Computed values

Task: estimate the r2SCAN result for cubic Bi4Au3La3 (I-43d).
Answer: mass density 10.90 g cm⁻³, energy relative to the most stable decomposition products -73 meV per atom and cohesive energy per atom 4.06 eV per atom

Q: What does r2SCAN give for tetragonal Pd4CaSi2 (211) (P42/mnm) (remark: on (211), next to Ca, Pd and Si)?
A: The ΔE‡_diss from N2(g) (r²SCAN) is 2.05 eV, the ΔE‡_diss(N2*, r²SCAN) is 2.32 eV, the transition-state (TS) energy for N2 splitting at the r2SCAN level is 2.048 eV and the DFT-r2SCAN energy of side-by-side N2 dissociation products is 0.18 eV.

Q: What does r2SCAN+U ΔSCF, scaled to measurement give for barylite-1O (Be2BaSi2O7)?
A: The est. first 4f-to-5d transition energy of Ce(III) in absorption is 4.38 eV.

Q: What does HSE06+MBD-FI (on r2SCAN+D4's structures) give for Ge4Se9 (Pca21) (scheme: MBD-FI, parts: layers)?
A: The interlayer binding energy (HSE06+MBD-FI) is 9.0 meV/Å^2.

Q: What does r2SCAN+rVV10 give for orthorhombic Na5PS4F2 (Amm2)?
A: The total magnetic moment per atom is 0.0 μB per atom.

Task: estimate the r2SCAN result for orthorhombic AlGaMgO4 (Imma).
Answer: ΔEf -2.8 eV per atom

Task: estimate the a hydrogen-like model (on r2SCAN's band mass) result for indium substituting for magnesium (InMg) in monoclinic MgBi2O4 (C2/m) (remark: a hydrogen-like estimate).
Answer: depth of the defect donor level from the conduction band edge (HSE06 hybrid functional) 0.01 eV and deepest defect level from the nearest band edge (HSE06) 0.01 eV

Q: What does r2SCAN+rVV10 give for TmAgTe2 (P3m1)?
A: The mass density is 7.19 g cm⁻³ and the energy relative to the most stable decomposition products is 37 meV per atom.
In the lab, it shows a density of 7.93 g/cm³ (trigonal, CuScS2 type, X-ray).